1. unmodified copper (110), ordered monolayer of the carboxylic acid C13H26O2 (R-COOH → RCOO* + ½ H2, R = dodecyl), 5.58 molecules per square nanometre, with 1 in the computational cell: optB88-vdW on rev-vdW-DF2 geometries (remark: not checked against measurements; a thicker slab binds a little more weakly) reaction energy per molecule (from the uncoated surface and the gas, negative if favourable) -2.55 eV
2. unmodified AlN (10-10) surface, ordered monolayer of the phosphonic acid C12H24F3O3P (R-PO(OH)2 → RPO3H* + H*, R = 12,12,12-trifluorododecyl, H* on a surface anion), 4.32 molecules per square nanometre, with 2 in the computational cell: BEEF-vdW on rev-vdW-DF2 geometries (remark: not checked against measurements; protons moved, so the layer isn't quite the equation's product; the molecules pull a cation off the surface, and may etch it) reaction energy per molecule (from the uncoated surface and the gas, negative if favourable) -6.03 eV
3. 4H-SiC(0001) slab whose top Si atoms each carry one OH, ordered monolayer of the aminosilane C16H21NSi (O-H* + R-SiMe2(NMe2) → O-SiMe2R* + HNMe2, R = biphenyl-4-yl), 2.04 molecules per square nanometre, with 1 in the computational cell: r²SCAN+rVV10 on rev-vdW-DF2 geometries (remark: not checked against measurements; on the hexagonally stacked one of this polytype's two terraces; the reference surface relaxed to a lower form) reaction energy per molecule (from the uncoated surface and the gas, negative if favourable) -0.80 eV
4. bare TiN(100), ordered monolayer of the carboxylic acid C12H22O2 (R-COOH → RCOO* + ½ H2, R = undec-10-enyl), 4.48 molecules per nm², 2 per cell: optB88-vdW on rev-vdW-DF2 geometries (remark: not checked against measurements) reaction energy per molecule (from the uncoated surface and the gas, negative if favourable) -3.67 eV